crystal; symmetry; case; method; remark; hole effective mass mh* harmonically averaged over directions [mₑ]
Cs₆OBr₄; R3̄c; -0.75% isotropic strain within the (101̄0) plane; PBEsol; doubtful; 6.819
MgO; Fm3̄m; -; PBE; -; 0.849